A surface W atom (bonded to 10 W, and to 3 C of the adsorbate; 0.1 Å above the adsorbate-free surface's top heavy atom) beside reacted PhSH (split into C6H5S (on W) and H (on W)) on pristine W(110) (adsorbed at a surface density of 0.88 × 10¹⁴ per cm²) was studied in PBEsol ΔSCF on r²SCAN+rVV10 geometries (remark: its lab check passed, but had no case like this; other products may be lower), where its binding energy Eb of the tungsten 4f7/2 level with respect to the Fermi energy after calibration to one experimental line equals 31.28 eV and its W 4f7/2 chemical shift referenced to the substrate's own W 4f7/2 line equals -0.12 eV.